reconstructed, unterminated β-Si3N4(0001) slab, one impact of a neutral 25 eV Ne atom, incident along the normal, on a line that passes 1.78 Å from N 0.8 Å below the top and 0.46 Å from Si 1.9 Å below the top, slab at 0 K, depths below the host's highest atom, negative above it
functional: r²SCAN molecular dynamics
remark: one trajectory, not a mean
depth of the projectile (at 0.8 fs): -1.52 Å
depth of the projectile (at 5 fs): -0.87 Å
depth of the projectile (at 9.3 fs): -0.23 Å
depth of the projectile (at 13.6 fs): 0.39 Å
depth of the projectile (at 18.3 fs): 0.90 Å
depth of the projectile (at 20.5 fs): 1.01 Å

hydroxylated monoclinic HfO2(-111), with 2.3 terminal OH and 2.3 bridging OH per nm², after 4.6 exchanges per nm² of OH for Cl, one impact of a neutral 25 eV Ar atom, incident along the normal, on a line that passes 0.71 Å from Cl 1.5 Å above the top and 0.86 Å from Hf 0.8 Å below the top, slab at 0 K, depths below the host's highest atom, negative above it
functional: r²SCAN molecular dynamics
remark: one trajectory, not a mean
depth of the projectile (at 1.2 fs): -5.08 Å
depth of the projectile (at 7.1 fs): -4.43 Å
depth of the projectile (at 13 fs): -3.79 Å
depth of the projectile (at 19 fs): -3.17 Å
depth of the projectile (at 24.2 fs): -2.74 Å
depth of the projectile (at 27.2 fs): -2.55 Å

clean Ge(100) surface with the p(2×2) buckled-dimer reconstruction, one impact of a neutral 15 eV Ar atom, incident along the normal, on a line that passes 1.00 Å from Ge 1.6 Å below the top and 1.57 Å from Ge 3.0 Å below the top, slab at 0 K, depths below the host's highest atom, negative above it
functional: r²SCAN molecular dynamics
remark: one trajectory, not a mean
depth of the projectile (at 1.3 fs): -2.64 Å
depth of the projectile (at 8.9 fs): -1.99 Å
depth of the projectile (at 16.6 fs): -1.34 Å
depth of the projectile (at 24.4 fs): -0.69 Å
depth of the projectile (at 33 fs): -0.06 Å
depth of the projectile (at 39.2 fs): 0.30 Å